Formula & Symmetry & System & Theory & Result \\
\hline
N$_{5}$Ti$_{4}$ & #87 & W atom occupying a Ti lattice site, 1 in 16 & r2SCAN meta-GGA & DOS within ~0.4 eV of E$_{F}$ 0.258 states/eV per atom \\
VNbO4 & I-4m2 & Sn substituting for Nb, 20% Sn & MS-B86bl & DOS within ~0.4 eV of E$_{F}$ 0.312 states/eV per atom; degree of spin polarisation around E$_{F}$ 97.17 %; total spin magnetic moment of the cell 9 μ_B; maximum spin magnetic moment on a single atom 1.831 μ_B \\
AgAl$_{2}$Ti & #119 & neutral antisite Ag on the Al sublattice (site 1 of 2), 36-atom cell & DFT (PBEsol) & DOS within ~0.4 eV of E$_{F}$ 0.812 states/eV per atom \\
La2PtGe3 & Pmm2 & - & r2SCAN meta-GGA & DOS within ~0.4 eV of E$_{F}$ 0.423 states/eV per atom \\
Ga$_{5}$HfSc$_{2}$ & #107 & - & vdW-DF3-opt2 & DOS within ~0.4 eV of E$_{F}$ 0.480 states/eV per atom \\
CaLiSi$_{2}$ & #62 & - & HSE06 hybrid DFT & DOS within ~0.4 eV of E$_{F}$ 0.226 states/eV per atom \\
AlGa$_{2}$Hf$_{3}$NiRh$_{2}$ & #8 & - & r²SCAN+SOC & DOS within ~0.4 eV of E$_{F}$ 0.446 states/eV per atom \\
ordered LaNiGe$_{0.5}$Si$_{0.5}$ & #99 & As atom occupying a Si lattice site, 1 in 4 & rev-vdW-DF2 & DOS within ~0.4 eV of E$_{F}$ 0.833 states/eV per atom \\
Si$_{5}$Sr$_{3}$ & #157 & - & r²SCAN+D3(BJ)-ATM & DOS within ~0.4 eV of E$_{F}$ 0.290 states/eV per atom \\
Au$_{2}$Nb & #191 & Zr atom occupying an Au lattice site, 5.56% Zr & DFT (PBEsol) & DOS within ~0.4 eV of E$_{F}$ 0.604 states/eV per atom \\
NiPd$_{3}$Si$_{4}$ & #6 & Ge atom occupying a Si lattice site (site 2 of 4), 1 in 16 & r²SCAN+SOC & DOS within ~0.4 eV of E$_{F}$ 0.281 states/eV per atom \\
Sc8C3O & R-3m & - & HISS & DOS within ~0.4 eV of E$_{F}$ 0.444 states/eV per atom \\